Simulation summary

C54 titanium disilicide (space group Fddd, No. 70), (010) surface, film 4.1 angstroms in thickness by LDA -> calculated electronic band gap 0.00 eV [lab value: bulk TiSi2 (face-centred orthorhombic, Fddd): band gap 0 eV (a metal, no gap)]
monoclinic AuCuAl2 (space group P21/m, No. 11) by RPBE -> mean density of states in a window of roughly ±0.2 eV centred on E_F 0.231 states/eV per atom